Calculated properties

When interstitial Bi (Bi_{i}) in Bi4In2S9 (P-3c1, trigonal) is calculated with r²SCAN+rVV10 with HSE06 band edges (remark: further charges may be stable), the (+/3+) CTL above the VBM is 1.05 eV and the (+/3+) CTL below the CBM is 0.21 eV.